Simulation summary

Crystal, Symmetry, System, Theory, Remark, Surface energy [J/m2]
TaW3Mo4, "Immm, no. 71", "(010)-oriented surface, 11.2-Å-thick slab", PET-OMat-S (machine-learned potential), -, 2.96
Mg2MnNi3, "P63/mmc, no. 194", "(10-10)-oriented surface, 8.4-Å-thick slab", PBEsol, -, 1.74
Zn2WO4, C2/c, "(001) surface, 6.5 Å film", WC, doubtful: it includes the strain energy of another functional's geometry, 0.97
ScHf2NiCu2Al3, "Amm2, no. 38", "(010)-oriented surface, 11.1-Å-thick slab", r2SCAN, -, 2.26